First-principles data

LAK on r2SCAN geometries run on amorphous In-Ga-Zn oxide (In:Ga:Zn = 3:1:2), Zn atom (bonded to 4 O; 3.62 Å from the defect) at interstitial H (charge +1; as a hydroxyl; nearest metals Zn at 2.4 Å, In at 2.7 Å, In at 2.7 Å, In at 2.7 Å and Ga at 3.4 Å) (remark: such values missed their lab check; a learned potential made the glass) finished: quadrupole coupling C_Q of ⁶⁷Zn = 20.2 MHz
LAK on r2SCAN geometries run on amorphous mixed oxide of indium, gallium and zinc in the atomic proportions 1:3:6, Zn atom (bonded to 4 O; 3.48 Å from the defect) at an O vacancy (charge +2; the missing O was bonded to 1 In, 2 Ga and 1 Zn; nearest metals Zn at 2.3 Å, In at 2.6 Å, Ga at 2.8 Å, Ga at 2.9 Å and Ga at 3.1 Å) (remark: such values missed their lab check; a learned potential made the glass) finished: quadrupole coupling C_Q of ⁶⁷Zn = 40.8 MHz
DFT (r2SCAN) run on amorphous In-Zn oxide (In:Zn = 1:1), Zn atom (bonded to 4 O at 1.93 to 2.01 Å) (the lower in coupling of 2 such), defect-free, quenched sample 2 (remark: such values missed their lab check; a learned potential made the glass) finished: quadrupole coupling C_Q of ⁶⁷Zn = 12.6 MHz, field-gradient asymmetry η = 0.50
LAK on r2SCAN geometries run on amorphous In-Ga-Zn oxide (In:Ga:Zn = 2:1:1), Zn atom (bonded to 4 O; 3.73 Å from the defect) at interstitial H (charge +1; as a hydroxyl; nearest metals In at 2.6 Å, In at 2.8 Å, Ga at 2.8 Å, In at 2.9 Å and Ga at 3.1 Å) (remark: such values missed their lab check; a learned potential made the glass) finished: quadrupole coupling C_Q of ⁶⁷Zn = -14.0 MHz
DFT (r2SCAN) run on amorphous InGaZnO4, Zn atom (bonded to 4 O; 3.82 Å from the defect) at an O vacancy (charge 0; the missing O was bonded to 1 In, 1 Ga and 2 Zn; nearest metals Ga at 1.5 Å, Zn at 1.7 Å, In at 2.3 Å, Zn at 2.6 Å and Zn at 3.3 Å) (remark: such values missed their lab check; a learned potential made the glass) finished: quadrupole coupling C_Q of ⁶⁷Zn = 22.7 MHz, field-gradient asymmetry η = 0.56
HSE06 on r2SCAN geometries run on amorphous GaZnO_x (Ga/Zn = 1/1), Zn atom (bonded to 4 O; 3.25 Å from the defect) at interstitial H (charge -1; as H on metal; nearest metals Zn at 1.6 Å, Ga at 2.6 Å, Zn at 2.6 Å, Zn at 3.0 Å and Ga at 3.1 Å) (remark: such values missed their lab check; a learned potential made the glass; usually not the lowest form at this charge) finished: quadrupole coupling C_Q of ⁶⁷Zn = 17.1 MHz
HSE06 on r2SCAN geometries run on amorphous mixed oxide of indium, gallium and zinc in the atomic proportions 2:2:1, Zn atom (bonded to 5 O; 3.36 Å from the defect) at interstitial H (charge -1; as H on metal; nearest metals In at 1.7 Å, Ga at 2.5 Å, Ga at 2.6 Å, Ga at 3.3 Å and Ga at 3.3 Å) (remark: such values missed their lab check; a learned potential made the glass; the structure isn't a minimum in HSE06; usually not the lowest form at this charge) finished: quadrupole coupling C_Q of ⁶⁷Zn = 8.8 MHz
DFT (r2SCAN) run on amorphous InZnO_x (In/Zn = 1/5), Zn atom (bonded to 4 O at 1.98 to 2.13 Å), defect-free, quenched sample 1 (remark: such values missed their lab check; a learned potential made the glass) finished: quadrupole coupling C_Q of ⁶⁷Zn = 20.9 MHz, field-gradient asymmetry η = 0.82
LAK on r2SCAN geometries run on amorphous In-Ga-Zn oxide (In:Ga:Zn = 5:1:6), Zn atom (bonded to 4 O at 1.87 to 2.11 Å), defect-free, quenched sample 3 (remark: such values missed their lab check; a learned potential made the glass) finished: quadrupole coupling C_Q of ⁶⁷Zn = -20.9 MHz
r2SCAN with semicore states run on amorphous GaZnO_x (Ga/Zn = 1/5), Zn atom (bonded to 4 O at 1.91 to 2.03 Å), defect-free, quenched sample 1 (remark: such values missed their lab check; a learned potential made the glass) finished: quadrupole coupling C_Q of ⁶⁷Zn = 14.6 MHz
DFT (r2SCAN) run on amorphous mixed oxide of indium, gallium and zinc in the atomic proportions 5:1:3, Zn atom (bonded to 4 O; 3.53 Å from the defect) at an O vacancy holding one H (charge +1; as H on metal; the missing O was bonded to 1 Ga and 2 Zn; nearest metals Ga at 1.9 Å, Zn at 2.0 Å, Zn at 2.3 Å, In at 3.0 Å and Ga at 3.4 Å) (remark: such values missed their lab check; a learned potential made the glass) finished: quadrupole coupling C_Q of ⁶⁷Zn = 40.1 MHz, field-gradient asymmetry η = 0.41
LAK on r2SCAN geometries run on amorphous mixed oxide of indium, gallium and zinc in the atomic proportions 4:2:3, Zn atom (bonded to 4 O; 3.49 Å from the defect) at interstitial H (charge +1; as a hydroxyl; nearest metals Zn at 2.5 Å, Zn at 2.5 Å, In at 2.5 Å, Ga at 2.8 Å and Ga at 2.8 Å) (remark: such values missed their lab check; a learned potential made the glass) finished: quadrupole coupling C_Q of ⁶⁷Zn = 23.5 MHz